{"compound": "YPdAs", "space_group": "P6_3mc, #186", "method": "DFT-r2SCAN", "electronic DOS at the Fermi energy [per eV per atom]": 0.12}
{"compound": "CoIn5", "space_group": "I4/mcm, #140", "method": "DFT-r2SCAN", "electronic DOS at the Fermi energy [per eV per atom]": 0.48}
{"compound": "Ba2MgZnBi4", "space_group": "I-4m2, #119", "method": "r²SCAN+rVV10", "electronic DOS at the Fermi energy [per eV per atom]": 0.13}
{"compound": "Sr2Mg2Ni15", "space_group": "R-3m, #166", "method": "DFT-r2SCAN", "electronic DOS at the Fermi energy [per eV per atom]": 0.96}
{"compound": "Mg4PdZn", "space_group": "I422, #97", "method": "DFT-r2SCAN", "electronic DOS at the Fermi energy [per eV per atom]": 0.37}
{"compound": "Y6Au2C", "space_group": "P2_1/c, #14", "method": "DFT-r2SCAN", "electronic DOS at the Fermi energy [per eV per atom]": 1.13}
{"compound": "SrIrSb2", "space_group": "Cmcm, #63", "method": "r²SCAN+rVV10", "electronic DOS at the Fermi energy [per eV per atom]": 0.40}
{"compound": "MgPt3", "space_group": "Cmmm", "method": "DFT-r2SCAN", "electronic DOS at the Fermi energy [per eV per atom]": 0.72}